Q: What does VASP (PBEsol, Makov-Payne) give for a gate stack of 5 nm HfO2 on 3.5 nm SiO2 with isolated Nb dopants in the HfO2?
A: The E_bind is 0.000 eV, the memory window width is 3.02 V, the log10 of the retention time in seconds is 6.90 and the common logarithm of the time to erase in seconds is -3.13.